Calculated properties

[DFT (PBE)] hcp iridium: bulk modulus = 343 GPa [experiment: Ir (fcc, Fm-3m): bulk modulus = 341 GPa (300 K, neon pressure medium, to 70 GPa, XRD compression)]